DFT results

| compound | symmetry | theory | remark | result | expt. |
|---|---|---|---|---|---|
| triclinic GdBi15Te16Se16 | No. 1 | r2SCAN+rVV10 | the magnetic order is undecided | maximum local magnetic moment 7.00 μ_B; net magnetization 0.05 T; magnetic energy difference ΔE = E_other − E_FM (lowest-energy other order) 0.0 meV per magnetic atom | - |
| rhombohedral TaFe4Al2 | No. 166 | DFT (r2SCAN) | - | maximum local magnetic moment 2.65 μ_B; net magnetization 0.00 T; magnitude of the spin polarisation of the Fermi-level density of states 0.00 %; magnetic energy difference ΔE = E_other − E_FM (lowest-energy other order) -29 meV per magnetic atom | - |
| triclinic Mg8Hg3MoSbTe11 | No. 1 | r2SCAN+rVV10 | the magnetic order is undecided | maximum local magnetic moment 2.13 μ_B; net magnetization 0.04 T; magnetic energy difference ΔE = E_other − E_FM (lowest-energy other order) 0.0 meV per magnetic atom | - |
| Ca2CuO3 | Immm | hybrid DFT (HSE06) | - | maximum local magnetic moment 0.64 μ_B; net magnetization 0.00 T; magnetic energy difference ΔE = E_other − E_FM (lowest-energy other order) -126 meV per magnetic atom | ordered moment = 0.1 μB (for Cu, approximate value) |
| tetragonal MgFeO2 | No. 141 | hybrid DFT (HSE06) | - | maximum local magnetic moment 3.44 μ_B; net magnetization 0.00 T; magnetic energy difference ΔE = E_other − E_FM (lowest-energy other order) -34 meV per magnetic atom | - |
| monoclinic Nd6IrTe5 | No. 12 | r2SCAN+rVV10 | 4f moments left out; the magnetic order is undecided | maximum local magnetic moment 0.05 μ_B; net magnetization 0.03 T; magnitude of the spin polarisation of the Fermi-level density of states 66 %; magnetic energy difference ΔE = E_other − E_FM (lowest-energy other order) 2 meV per magnetic atom | - |
| AgMnVO4 | Pnma | r2SCAN+U+rVV10 | - | maximum local magnetic moment 4.13 μ_B; net magnetization 0.00 T; magnetic energy difference ΔE = E_other − E_FM (lowest-energy other order) -5 meV per magnetic atom | - |
| rhombohedral Rb2Co3Ni6In6Sn5 | No. 160 | r2SCAN+rVV10 | the magnetic order is undecided | maximum local magnetic moment 1.28 μ_B; net magnetization 0.09 T; magnitude of the spin polarisation of the Fermi-level density of states 17 %; magnetic energy difference ΔE = E_other − E_FM (lowest-energy other order) 0.0 meV per magnetic atom | - |